First-principles data

Formula  Symmetry  Theory  Remark  Formation energy [eV/atom]
Au3In4  R-3m  LDA  doubtful: it includes the strain energy of another functional's geometry  -0.2
Mg2HfO4  Imma  r2SCAN  -  -3.3
CaRuIrAs2  I-4m2  r2SCAN  -  -0.7
Ta5Ru  C2/m  PBEsol  -  -0.2